Calculated properties

formula & case & method & remark & Zn 2p BE shift vs. mean Zn BE of the defect-free film [eV] \\
\hline
a-InZnO (In:Zn = 1:1) & Zn atom (neighbours O at 1.93, 1.96 and 2.11 Å; H at 1.70 Å; nearest metal Zn at 2.62 Å; 1.7 Å from the defect) at interstitial H (charge -1; as H on metal; nearest metals Zn at 1.7 Å, Zn at 1.7 Å, Zn at 2.1 Å, In at 3.4 Å and Zn at 3.5 Å) & LAK ΔSCF on r2SCAN geometries & not checked against measurements; a learned potential made the glass; usually not the lowest form at this charge; includes a lasting rearrangement of the glass; without the cell's charged background, about 0.2 eV higher per unit of positive charge & 0.38 \\